Calculations on cubic AlSe (aluminum monoselenide) [Fm-3m, No. 225] with HSE06+D3(BJ) yield a density of states within about 0.2 eV of the Fermi energy of 0.384 states/eV per atom, an average vF of 9.749 10⁵ m/s and a total energy with respect to the R3m structure of 298.6 meV atom⁻¹. Calculations on PtAgCu2 [Cmmm] with HSE yield a lowest zone-centre optic mode frequency (negative when imaginary) of 12.34 cm⁻¹. With GGA-PBEsol, we obtain for Gd3ScO [Pm-3m] (at 4.5 GPa) (remark: not the ground state; without LO-TO splitting) a maximum zone-center phonon frequency (no LO-TO splitting) of 371 cm⁻¹. Calculations on trigonal Co2Ga2Ge [P-3m1, No. 164] with GGA-PBEsol yield a B0 of 164 GPa. With HSE, we obtain for rhombohedral FrPtF6 [R-3m, No. 166] ((0001) in-plane biaxial strain of +1%) (remark: doubtful: the cell isn't fully relaxed) an atomic volume of 20.8 A^3/atom. With PET-OMAD-S (machine-learned potential), we obtain for PtPdSn4 [P4/mmm] an elastic stiffness constant C44 of 8.62 GPa, a ν (Hill average) of 0.433, a longitudinal sound speed in the polycrystalline material of 3.364 km/s, an aggregate shear-wave velocity VS of 1.157 km/s and a θD^el of 139.1 K. With LDA+U, we obtain for tetragonal Gd3ZrO [P-4m2, No. 115] a density of states within about 0.4 eV of the Fermi energy of 0.934 states/eV per atom and a largest on-site spin moment of 6.979 μB. With GGA-PBEsol, we obtain for rhombohedral Ga3AlN3As [R3m, No. 160] an atomic volume of 13.6 A^3/atom. Calculations on Mg2Zn5Se2Te5 [R3m] with GGA-PBEsol yield an enthalpy of formation of -0.59 eV/atom. With LDA, we obtain for RbK5P2 [P3m1] (-0.75% biaxial strain in the (0001) plane) a strain energy Es of 0.584 meV atom⁻¹ and an average in-plane stress (tensile positive) of -0.353 GPa. Calculations on orthorhombic InGa2Al3Sb6 [Pmm2, No. 25] with PET-OMAD-S (machine-learned potential) yield an enthalpy of formation of -0.11 eV/atom. With BEEF-vdW, we obtain for rhombohedral MgO (magnesia) [R3m, No. 160] (with the lattice vectors of ZnO) a computed band gap of 3.55 eV. Experiment gives unstrained MgO (phase not stated) a band gap of 7.8 eV (bulk value, approximate).